Computed values

[the Bethe-Salpeter equation for an X-ray absorption spectrum (on r2SCAN's bands)] Bi₂Si₃O₉ (P6₃/m) (remark: at one of O's 2 sites): cross-section at the first peak of the O K edge by the Bethe-Salpeter equation = 1.43 Mb
[r2SCAN+rVV10] Ba2BiNbO6 (C2/m) (remark: with spin-orbit coupling): energy above competing phases = 32 meV/atom
[HSE06] Cs₂SiS₃ (C2/m): calculated least direct gap = 4.08 eV, calculated band gap with spin-orbit coupling = 4.04 eV
[r2SCAN] SnLuSbO₆ (P2₁/c): lattice thermal conductivity along a at 300 K by the Boltzmann equation in r2SCAN = 7.86 W/(m K), lattice thermal conductivity along b at 300 K by the Boltzmann equation in r2SCAN = 6.45 W/(m K), lattice thermal conductivity along c at 300 K by the Boltzmann equation in r2SCAN = 6.24 W/(m K), free path beyond which half of the heat is carried at 300 K by the Boltzmann equation in r2SCAN = 70.4 nm, mean lattice thermal conductivity with one isotope of each element at 300 K by the Boltzmann equation in r2SCAN = 6.88 W/(m K), share of the heat-carrying phonons' scattering that is by four-phonon collisions at 300 K by the Boltzmann equation in r2SCAN = 4.1 %